Computed values

* ZrTiAs (1 1 1) (P4/nmm): DFT-PBE surface energy σ 1.61 J m⁻²
* pyrite CuS₂ (2 0 1): DFT (r2SCAN) surface energy σ 0.43 J m⁻²
* CaNi₂Si₂ (0 0 1) (I4/mmm), spin polarization neglected: DFT (r2SCAN) surface energy σ 1.41 J m⁻²
* Zr₂ReNi (3 3 1) (Fm-3m): r²SCAN+rVV10 surface energy σ 2.44 J m⁻²
* Ca3Au4 (Immm), (010) surface: DFT-PBE surface energy σ 0.53 J m⁻²
* ZnIn₂Ga₂O₇ (10-10) (P6₃mc): DFT (r2SCAN) surface energy σ 1.20 J m⁻²
* Pa₂O₅ (1 1 1) (C2/c): DFT-PBE surface energy σ 0.59 J m⁻²
* Heusler Ni₂ZrSn (1 0 0), spin polarization neglected: DFT-PBE surface energy σ 1.73 J m⁻²
* half-Heusler NbRuSb (1 1 1): r²SCAN+rVV10 (remark: may be polar) surface energy σ 2.23 J m⁻²
* MgICl (10-11) (P-3m1): r²SCAN+rVV10 surface energy σ 0.21 J m⁻²
* ordered Hg₀.₄Cd₀.₆Cl₂ (0001) (R-3m): r²SCAN+rVV10 surface energy σ 0.08 J m⁻²
* YAuTl (1 0 0) (F-43m): DFT (r2SCAN) surface energy σ 0.98 J m⁻²
* antiperovskite Ba₃SnO (1 0 0): DFT-PBE surface energy σ 0.55 J m⁻²
* La5Sb3Br (P63/mcm), (10-10) surface: r²SCAN+rVV10 surface energy σ 0.94 J m⁻²
* Hf₄CS (10-10) (P6₃/mmc): DFT (r2SCAN) surface energy σ 2.16 J m⁻²
* RbKAl₂Si₂ (0 0 1) (Pmma): DFT (r2SCAN) surface energy σ 0.07 J m⁻²
* LuAlCO (01-12) (R-3m): DFT (r2SCAN) surface energy σ 1.48 J m⁻²
* CuScS₂ (10-12) (P3m1): r²SCAN+rVV10 surface energy σ 0.72 J m⁻²
* LiTaN₂ (10-14) (R-3m): DFT (r2SCAN) surface energy σ 1.05 J m⁻²
* ZrSbH (0 0 1) (P4/nmm): r²SCAN+rVV10 surface energy σ 0.80 J m⁻²
* Sr₂CuO₂Br (0001) (R-3m): r²SCAN+rVV10 surface energy σ 0.64 J m⁻²
* RaNi12B6 (Cmcm), (110) surface, another cut, no spin: DFT (r2SCAN) surface energy σ 1.79 J m⁻²
* Cs2CaI4 (I4/mmm), (001) surface: r²SCAN+rVV10 surface energy σ 0.12 J m⁻²
* AlB2-type YB2 (P6/mmm), (20-21) surface: DFT-PBE surface energy σ 2.02 J m⁻²
* Hf₈Hg₅C₇ (0001) (R-3m): r²SCAN+rVV10 surface energy σ 0.62 J m⁻²
* HfPtGe (Pnma), (112) surface: DFT (r2SCAN) surface energy σ 1.70 J m⁻²
* ZrRuSb (F-43m), (100) surface: r²SCAN+rVV10 surface energy σ 1.67 J m⁻²
* Ca3OsC (Pmmm), (001) surface, another cut: r²SCAN+rVV10 (remark: perhaps lowered by a distortion) surface energy σ 0.70 J m⁻²
* Ir2Si (Fm-3m), (100) surface: DFT-PBE surface energy σ 2.09 J m⁻²
* LiMgPd (1 1 1) (Cmmm): DFT (r2SCAN) surface energy σ 0.92 J m⁻²
* La₃Ge (1 0 0) (Pm-3m): DFT-PBE (remark: perhaps lowered by a distortion) surface energy σ 0.66 J m⁻²
* gamma-Ga (2 0 1) (Cmcm): DFT (r2SCAN) surface energy σ 0.61 J m⁻²; vs experiment: Ga (Cmce): mean surface energy = 0.767 J/m² (283 to 293 K)